Formula; Case; Functional; Remark; Quadrupole coupling C_Q of ¹¹⁵In [MHz]
non-crystalline InGaZnO4; "In atom (bonded to 6 O; 3.73 Å from the defect) at an O vacancy (charge +2; the missing O was bonded to 1 Ga and 2 Zn; nearest metals Zn at 2.0 Å, Zn at 2.0 Å, Ga at 2.6 Å, Ga at 2.9 Å and In at 3.7 Å)"; LAK on r²SCAN geometries; "such values missed their lab check, which had only other elements; a learned potential made the glass; includes a lasting rearrangement of the glass"; -304